Calculated properties

Crystal; Symmetry; System; Functional; Remark; Result
barium dioxide (BaO2); I41/amd, #141; -; DFT (PBEsol); doubtful: a missing or small moment may come from starting with too little spin, or none; "mean density of states in a window of roughly ±0.2 eV centred on EF 1.336 states/eV per atom; relative energy E_rel (reference: I4/mmm structure) 984.6 meV per atom"
SiC; Imm2; +0.75% biaxial strain in the (010) plane; DFT (r2SCAN); -; "elastic strain energy 1.839 meV per atom; avg. in-plane stress (+ = tension) 3.637 GPa"
Pt2 Rh1; I4/mmm, #139; -; PBEsol+DMFT; -; "maximum long-time d-shell magnetic moment in the paramagnetic phase 0.259 μB; highest instantaneous on-site magnetic moment of the d electrons 1.302 μB; m*/m_band 1.140"
Na4 Nb1 O12 Ta3; Im-3m, #229; -; DFT-LDA; -; volume per atom 12.1 Å3/atom